Calculated properties

1. rutile TiO2, pair made of substitutional Mg on the Ti site and an O vacancy, charge -1, spin 1/2, about C1 symmetry, nucleus: Ti with 6 O at 1.91 to 2.03 Å, 3.53 Å from the atom with the most spin, mean of 2 alike: PBEsol on HSE06 geometries (remark: hardly checked against measurements for such a metal; the orbital term is left out, and may be large) dipolar hyperfine constant T for ⁴⁷Ti (A∥ = a_iso + 2T) -0.32 MHz
2. otherwise clean Si(001)-2×1, with its top layer of Ge, band of the bend of SiH bonded to two Ge and Si (one mode per cell) at the reacting site after the step SiH2* → SiH* + H* (bridging neighbouring atoms of two dimers in one row (Ge and Ge)), 2.4 nm² cell: r2SCAN+rVV10 (remark: the product may have lower forms) harmonic wavenumber 611 cm^-1, harmonic wavenumber after deuteration (H → D) 456 cm^-1